First-principles data

## KNaIn2As2 [No. 11], superlattice period 2 + 2
HSE06 results
mean nearest-neighbour (NN) distance of sodium for a coordination number of 4: 3.078 Å
mean nearest-neighbour (NN) distance of potassium for a coordination number of 4: 3.360 Å